First-principles data

PBEsol gives Al4 As1 B2 Sb5 in P3m1 (strained +6.75% in shear between [0001] and [1-100]) a strain energy per atom of 10.29 meV per atom and a tangential stress of 1.961 GPa. r2SCAN gives orthorhombic Ba2In2O5 ((001)-plane biaxial strain: -1%) a strain energy per atom of 2.045 meV per atom and a mean biaxial stress (tension positive) of -1.950 GPa. CHGNet 0.3.0 (machine-learned potential) predicts that ReO3-type WO3 (strained +6.75% in shear between [001] and [110]) has a strain energy per atom of 9.716 meV per atom and a tangential stress of 3.123 GPa. r2SCAN predicts that Ag2 Mg1 Se4 Si1 in I-42m (-1.5% uniaxial strain parallel to [001]) has a strain energy per atom of 0.561 meV per atom and a σ (uniaxial, tension positive) of -0.474 GPa. SevenNet-0 (machine-learned potential) gives potassium thallium tantalum oxide (KTl2TaO4) in Cm ((001)-plane biaxial strain: -0.5%) a strain energy per atom of 0.158 meV per atom and a mean biaxial stress (tension positive) of -0.231 GPa. LDA predicts that niobium rhodium germanide (NbRhGe) in F-43m (+1% uniaxial strain parallel to [110]) has a strain energy per atom of 1.106 meV per atom and a σ (uniaxial, tension positive) of 2.174 GPa. r2SCAN gives Ag in Fm-3m ((111)-plane biaxial strain: -1.5%) (remark: doubtful) a strain energy per atom of 4.528 meV per atom. r2SCAN+SOC gives Al3 As3 In1 Sb1 in P3m1 ((10-10)-plane biaxial strain: +1.5%) a strain energy per atom of 4.784 meV per atom and a mean biaxial stress (tension positive) of 1.949 GPa. MACE-MPA-0 (machine-learned potential) predicts that intermetallic NbCoGa2 in P4/mmm (-2% uniaxial strain parallel to [100]) has a strain energy per atom of 1.904 meV per atom and a σ (uniaxial, tension positive) of -2.261 GPa. WC gives KNa2P in Pmmn (+1.5% biaxial strain in the (001) plane, other dimensions held) a strain energy per atom of 1.826 meV per atom and a mean biaxial stress (tension positive) of 0.673 GPa. PET-OMat-S (machine-learned potential) predicts that ThSi2-type YSi2 in I41/amd (+1.5% biaxial strain in the (001) plane, other dimensions held) has a strain energy per atom of 4.727 meV per atom and a mean biaxial stress (tension positive) of 2.514 GPa. r2SCAN+rVV10 predicts that O5 S1 W2 in P4mm ((110)-plane biaxial strain: +0.5%) (remark: doubtful: it relaxed to a cell whose proportions differ from the given one's by over 8%) has a strain energy per atom of 0.614 meV per atom and a mean biaxial stress (tension positive) of 1.113 GPa. OFR2 gives greenockite (CdS) (-2.25% uniaxial strain parallel to [1-100]) a strain energy per atom of 2.104 meV per atom and a σ (uniaxial, tension positive) of -0.957 GPa. MS-PBEl predicts that intermetallic ZrFeRhGa in F-43m ((001)-plane biaxial strain: -0.75%) has a strain energy per atom of 1.769 meV per atom and a mean biaxial stress (tension positive) of -2.533 GPa. SevenNet-l3i5 (machine-learned potential) predicts that B2 VRu (biaxially strained by +3% in the (110) plane, cell otherwise fixed) has a strain energy per atom of 36.86 meV per atom and a mean biaxial stress (tension positive) of 13.25 GPa. LDA predicts that Cu2HgZrSe2Te2 in Fmm2 (+2% biaxial strain in the (100) plane) has a strain energy per atom of 5.492 meV per atom and a mean biaxial stress (tension positive) of 1.731 GPa. PET-OMAD-S+D3(BJ) (machine-learned potential) gives Cu4 K4 S3 Se1 in Imm2 ((010)-plane biaxial strain: +2.4%) a strain energy per atom of 11.31 meV per atom and a mean biaxial stress (tension positive) of 3.550 GPa. PBEsol predicts that ordered Ba0.2Ca0.8Te in C2/m ((001)-plane biaxial strain: -3%) has a strain energy per atom of 15.08 meV per atom and a mean biaxial stress (tension positive) of -2.518 GPa. r2SCAN gives zinc-blende GaSb in F-43m ((111)-plane biaxial strain: +1.2%) a strain energy per atom of 2.969 meV per atom and a mean biaxial stress (tension positive) of 1.419 GPa. r2SCAN-L predicts that InSb-IV in Cmcm (+2.4% uniaxial strain parallel to [001]) (remark: doubtful) has a strain energy per atom of 1.180 meV per atom. r2SCAN predicts that Al1 As1 In1 P1 in P3m1 (-1.5% uniaxial strain parallel to [1-100]) has a strain energy per atom of 1.790 meV per atom and a σ (uniaxial, tension positive) of -1.563 GPa. optB86b-vdW gives S1 Se2 Sr3 in P-3m1 (+1% uniaxial strain parallel to [1-100]) a strain energy per atom of 0.563 meV per atom and a σ (uniaxial, tension positive) of 0.664 GPa. vdW-DF3-opt1 gives BaWF6 in Fm-3m (+2% uniaxial strain along [001], other dimensions held) a strain energy per atom of 3.071 meV per atom and a σ (uniaxial, tension positive) of 1.991 GPa. r2SCAN predicts that YInGe2O7 in C2 (+1% biaxial strain in the (001) plane) has a strain energy per atom of 1.532 meV per atom and a mean biaxial stress (tension positive) of 1.825 GPa. SevenNet-0 (machine-learned potential) gives CaSiTeO6 in P-6c2 (+4.5% uniaxial strain along [0001]) a strain energy per atom of 9.461 meV per atom and a σ (uniaxial, tension positive) of 5.353 GPa. SG4 predicts that ordered Mg0.5Cd0.5Te in P-4m2 ((001)-plane biaxial strain: +2.4%) has a strain energy per atom of 3.937 meV per atom and a mean biaxial stress (tension positive) of 0.784 GPa. MS-B86bl predicts that Ag1 As1 Cl6 Fr2 in Fm-3m ((001)-plane biaxial strain: +2.4%) has a strain energy per atom of 0.329 meV per atom and a mean biaxial stress (tension positive) of 0.125 GPa. PET-OMAD-S (machine-learned potential) predicts that MgAuZn2Se4 in I-42m (+2.4% biaxial strain in the (001) plane) has a strain energy per atom of 3.162 meV per atom and a mean biaxial stress (tension positive) of 0.884 GPa. PBEsol gives Cs2AgBiBr6 in Fm-3m (+1% biaxial strain in the (001) plane) a strain energy per atom of 0.958 meV per atom and a mean biaxial stress (tension positive) of 0.456 GPa. MACE-MPA-0+D3(BJ) (machine-learned potential) gives O2 Se1 in P42/mbc ((001)-plane biaxial strain: -1%) a strain energy per atom of 0.642 meV per atom and a mean biaxial stress (tension positive) of -0.721 GPa. PBEsol gives cesium lanthanum telluride (CsLaTe2) in R3m (+1.2% uniaxial strain parallel to [11-20]) a strain energy per atom of 0.491 meV per atom and a σ (uniaxial, tension positive) of 0.372 GPa. LAK predicts that titanium rhodium arsenide (TiRhAs) in F-43m (+1% uniaxial strain parallel to [111]) has a strain energy per atom of 0.801 meV per atom and a σ (uniaxial, tension positive) of 1.720 GPa.